r2SCAN ΔSCF on r2SCAN+rVV10 geometries gives a surface Zn atom (bonded to 3 O, and to Cl of the adsorbate; 3.4 Å below the adsorbate-free surface's top heavy atom) beside intact adsorbed BCl3 on am-InGaZnO4 with a surface OH concentration of 6.9 per nm² (areal coverage of 0.86 per square nanometer) (remark: its lab check passed, but had no case like this; one small patch, and a learned potential made the glass; the surface is metastable, as it has a lower form; a bond of the surface opens) a Zn 2p3/2 core-level shift with respect to the substrate line of 0.49 eV, a Zn 2p3/2 initial-state shift vs. the substrate line of 0.48 eV and a final-state contribution to the Zn 2p3/2 core-level shift relative to the substrate peak of 0.01 eV. ωB97M-V//r2SCAN+rVV10 predicts that atomic Cl adsorbed on amorphous SiO2 with 4.1 Si-CH3 per nm² (coverage 0.69 per nm², reacted: on 1 Si, CH3 came loose from the slab, and in the surface 1 Si-C bond opened) (remark: not checked against measurements; one small patch, and a learned potential made the glass; other products may be lower) has a reactive chemisorption energy, gas-phase reference (negative = exothermic) of -0.99 eV.